First-principles data

Task: estimate the harmonic transition-state theory on RPBE//rev-vdW-DF2 result for the reaction CH3CO* → CH3* + CO* on Ru(0001) precovered with 13.8 O per nm² (1.02 nm² cell) (remark: the layer rearranges into a higher form than its reference, and a lower one may exist).
Answer: log10(k$_{1}$/s⁻¹), forward step, T = 200 °C -1.1, log10(k$_{1}$/s⁻¹), forward step, T = 300 °C 1.3, log10(k$_{1}$/s⁻¹), forward step, T = 400 °C 2.9 and base-10 logarithm of the per-site reverse rate constant in s⁻¹ at 300 °C and unit coverages 7.7

Task: estimate the harmonic transition-state theory on rev-vdW-DF2 result for the reaction Mo(C6H6)(CO)3* → Mo(C6H6)(CO)2* + CO* on Mo(110) (remark: this method missed its lab check on barriers; it probably has a faster way to split).
Answer: log10(k$_{1}$/s⁻¹), forward step, T = 200 °C 8.3, log10(k$_{1}$/s⁻¹), forward step, T = 300 °C 9.2, log10(k$_{1}$/s⁻¹), forward step, T = 400 °C 9.8, base-10 logarithm of the per-site reverse rate constant in s⁻¹ at 300 °C and unit coverages 5.7 and base-10 logarithm of the reactive sticking coefficient at 300 °C 0.0

Q: What does harmonic transition-state theory on rev-vdW-DF2 give for the reaction cyclo[CH(O)CHCH2CH2CHCH]* → cyclo[CH(O)CHCH2CHCHCH]* + H* on Ir(111) (remark: this method missed its lab check on barriers)?
A: The log10(k$_{1}$/s⁻¹), forward step, T = 200 °C is 11.3, the log10(k$_{1}$/s⁻¹), forward step, T = 300 °C is 11.6, the log10(k$_{1}$/s⁻¹), forward step, T = 400 °C is 11.9 and the base-10 logarithm of the per-site reverse rate constant in s⁻¹ at 300 °C and unit coverages is 4.5.

Task: estimate the harmonic transition-state theory on r2SCAN+rVV10//rev-vdW-DF2 result for CH$_{3}$NC(CH$_{3}$)NCH$_{2}$(ads) → CH$_{3}$NC(CH$_{3}$)NCH(ads) + H(ads) on the Rh(111) surface (remark: the same calculation in rev-vdW-DF2 missed its lab check on barriers; the slab's lower magnetic state isn't used).
Answer: log10(k$_{1}$/s⁻¹), forward step, T = 200 °C 7.9, log10(k$_{1}$/s⁻¹), forward step, T = 300 °C 8.8, log10(k$_{1}$/s⁻¹), forward step, T = 400 °C 9.5, base-10 logarithm of the per-site reverse rate constant in s⁻¹ at 300 °C and unit coverages 6.8 and base-10 logarithm of the reactive sticking coefficient at 300 °C 0.0